Simulation summary

According to PET-OMAD-S (machine-learned potential), hexagonal niobium carbide in P63/mmc, hexagonal has an elastic constant C44 of 112.1 GPa, a Poisson's ratio from the Hill-averaged bulk and shear moduli of 0.278, a longitudinal sound speed in the polycrystalline material of 7.785 km/s, a v_t (polycrystal) of 4.314 km/s and a Debye temperature Θ_D from the average sound velocity of 644.4 K. Measurements on NbC (Fm-3m) find a Debye temperature of 761 K (calorimetric, per gram-atom of alloy, low-temperature heat capacity). Measurements on NbC (fcc, Fm-3m) find a Poisson's ratio of 0.21.

At the PET-OMat-S (machine-learned potential) level, tetragonal NiCoRuAl3 in P4mm, tetragonal shows an elastic constant C44 of 114.2 GPa.